First-principles data

Within HSE06 with spin–orbit coupling, BaSrMgSb2 in Cmc21 is found to have an undoped thermopower at 600 K with ∇T along b of -70 μV/K.

Mn(NH3)2Cl2 in C2/m was studied in r2SCAN with spin–orbit coupling, where its mL(Mn) with the spin axis along [1 0 0.03] equals 0.004 Bohr magnetons and its Mn orbital moment for magnetization along the b axis equals 0.003 Bohr magnetons.

Within r2SCAN+rVV10, PuAuCsSe3 in #63 is found to have an absolute value of the nuclear quadrupole coupling constant of gold of 153 MHz and a frequency of the uppermost Au NQR line of 76.9 MHz.

Within r²SCAN, Ca4LiB3N6 in #229 (at 600 kelvin) is found to have a lattice thermal conductivity of 2.5 W/(m K), a phonon thermal diffusivity Dph of 0.89 mm²/s and an anharmonic linewidth/frequency (heat-capacity-weighted, %) of 4.9.

Ir6MnW in #123 was studied in r2SCAN with spin–orbit coupling, where its orbital magnetic moment of tungsten with spins along c equals 0.003 Bohr magnetons.

Within r²SCAN, ordered Ba0.25Sr0.75 in #71 is found to have a crystal binding energy relative to isolated atoms of 1.88 eV/atom, a DOS at the Fermi level of 0.29 per eV per atom, a bare Sommerfeld coefficient of 0.69 mJ/(mol K²) and a calculated density of 2.81 g cm⁻³.

Within r²SCAN, NbP4O12 in #15 (at 600 kelvin) is found to have a lattice thermal conductivity along the a axis of 2.0 W/(m K), a κL,b of 1.4 W/(m K) and a lattice thermal conductivity along the c axis of 1.3 W/(m K).

NiCs2I4 in #123 was studied in r2SCAN+U+rVV10, where its energy offset ΔE to the next same-spin valence band equals 0.09 eV.